DFT results

CsCl-type YTl (space group Pm-3m); DFT-LDA; density of states within about 0.2 eV of the Fermi energy: 0.661 states/eV per atom; mean Fermi speed: 3.434 10⁵ m/s; G<sub>Hill</sub>: 21.21 GPa; Hill Young's modulus E<sub>H</sub>: 57.76 GPa; C<sub>11</sub>: 80.14 GPa; C<sub>12</sub>: 64.47 GPa